- a-SiO2 with a surface fluorine concentration of 4.1 at./nm², etch step (*O)3SiF + ClF3(g) → (*O)2SiF2 + *OClF2 (ClF3 breaking the Si-O back bond), reacting Si: initial d(Si-F) = 1.56 Å, d(Si-O) = 1.61, 1.62, 1.64 Å, 1.64 Å bond broken, 1.45 nm² supercell: RPBE//r²SCAN+rVV10 (remark: r2SCAN+rVV10 missed its lab check on barriers; a lower path may exist; one patch of a glass that a learned potential made; one site of one small amorphous model; the surface is metastable, as it has a lower form) ΔE‡ relative to the adsorbed reactants 0.86 eV, transition-state energy minus the sum of the isolated reactant energies 1.30 eV, backward barrier 1.96 eV, largest energy rise from any state to a later one on the reaction profile (overall barrier) 1.30 eV